[r²SCAN] RhRuO₄ (P2₁/c): net magnetic moment = 0.0 μB per atom
[r²SCAN] Ba₂Mn₃AsP₃ (Imm2): volume = 23 Å³ per atom